Computed values

r2SCAN gives a sheet of AmOBr (+1.5% biaxial strain in its plane) (remark: doubtful; without LO-TO splitting) a top zone-centre optical mode of 445 cm^-1. PET-OMat-S (machine-learned potential) gives ZnV2Se4 (space group C2/m) (remark: without LO-TO splitting) a top zone-centre optical mode of 324 cm^-1.